selenium-doped 2H-MoS$_2$ (P63/mmc) at a doping level of 3.7×10²⁰ atoms/cm³ (1% S-site substitution), 3D bulk layered phase, charge-neutral ordered dopants, undoped r2SCAN+rVV10 cell, 3m dopant site / r2SCAN+rVV10 (remark: not checked against measurements) / average Se nearest-neighbor distance: 2.522 Å / displacement Δr of Se relative to the host lattice site: 0.16 Å / mean NN distance d$_{NN}$ of the replaced atom (undoped host): 2.405 Å
InGaZnO4 (P2/m), vacancy of O next to a vacancy of O, Ga and Zn ordered in rows, charge +1, spin 1/2, on the O site with 3 In and 1 Zn at a mean 2.12 Å and the O site with 3 In and 1 Zn at a mean 2.12 Å, about C2h symmetry, nucleus: O with 2 Ga at 1.90 to 1.91 Å and 1 Zn at 1.95 Å, 3.21 Å from the atom with the most spin, mean of 2 alike / DD-PBE0 on HSE06 geometries (remark: this charge is never the stable one) / isotropic ¹⁷O hyperfine constant A$_{iso}$: -23.6 MHz / ¹⁷O dipolar hyperfine coupling T (A∥ = a$_{iso}$ + 2T): -3.01 MHz / ¹⁷O quadrupolar coupling constant C$_Q$: 5.61 MHz / local spin population from Voronoi analysis: 0.024 electrons